Q: What does DFT (r2SCAN) give for AlCa$_2$O$_6$Sb (space group R-3)?
A: The binding energy of a hydrogen-like acceptor is 152.56 meV, the orbital radius of a hydrogen-like acceptor is 2.5 Å, the binding energy of a hydrogen-like donor is 22.44 meV, the orbital radius of a hydrogen-like donor is 14.6 Å and the static permittivity that screens a point charge is 22.2.

Q: What does r2SCAN+rVV10 give for SSeSn$_2$ (space group Pmc2$_1$)?
A: The binding energy of a hydrogen-like acceptor is 9.1 meV, the orbital radius of a hydrogen-like acceptor is 26.3 Å, the binding energy of a hydrogen-like donor is 4.5 meV, the orbital radius of a hydrogen-like donor is 52.2 Å and the static permittivity that screens a point charge is 29.8.

Q: What does DFT (r2SCAN) give for CdGeS$_4$Tl$_2$ (space group I-42m)?
A: The binding energy of a hydrogen-like acceptor is 42.4 meV, the orbital radius of a hydrogen-like acceptor is 7.1 Å, the binding energy of a hydrogen-like donor is 16.9 meV, the orbital radius of a hydrogen-like donor is 18.0 Å and the static permittivity that screens a point charge is 24.6.

Q: What does DFT (r2SCAN) give for Ge$_2$HfN$_4$ (space group P4$_1$22)?
A: The binding energy of a hydrogen-like acceptor is 19.1 meV, the orbital radius of a hydrogen-like acceptor is 10.9 Å, the binding energy of a hydrogen-like donor is 3.6 meV, the orbital radius of a hydrogen-like donor is 61.1 Å and the static permittivity that screens a point charge is 32.7.

Task: estimate the r2SCAN+rVV10 result for BiLiSe$_2$ (space group P-3m1).
Answer: binding energy of a hydrogen-like acceptor 7.9 meV, orbital radius of a hydrogen-like acceptor 19.8 Å, binding energy of a hydrogen-like donor 2.3 meV, orbital radius of a hydrogen-like donor 74.2 Å and static permittivity that screens a point charge 42.8

Q: What does r2SCAN+rVV10 give for Li3Al3Sb4 (space group P-42m)?
A: The binding energy of a hydrogen-like acceptor is 21.5 meV, the orbital radius of a hydrogen-like acceptor is 23.9 Å, the binding energy of a hydrogen-like donor is 25.7 meV, the orbital radius of a hydrogen-like donor is 19.6 Å and the static permittivity that screens a point charge is 14.0.

Task: estimate the DFT (r2SCAN) result for GeO$_3$Ti (space group R-3).
Answer: binding energy of a hydrogen-like acceptor 27.5 meV, orbital radius of a hydrogen-like acceptor 13.0 Å and static permittivity that screens a point charge 20.8

Task: estimate the r2SCAN+rVV10 result for Ba$_2$S$_6$TiZr (space group P2$_1$/c).
Answer: binding energy of a hydrogen-like acceptor 11.7 meV, orbital radius of a hydrogen-like acceptor 16.5 Å, binding energy of a hydrogen-like donor 20.9 meV, orbital radius of a hydrogen-like donor 9.9 Å and static permittivity that screens a point charge 37.8

Q: What does r2SCAN+rVV10 give for CsRbSnGeI4Br2 (space group P21)?
A: The binding energy of a hydrogen-like acceptor is 4.9 meV, the orbital radius of a hydrogen-like acceptor is 58.5 Å, the binding energy of a hydrogen-like donor is 10.2 meV, the orbital radius of a hydrogen-like donor is 27.3 Å and the static permittivity that screens a point charge is 25.4.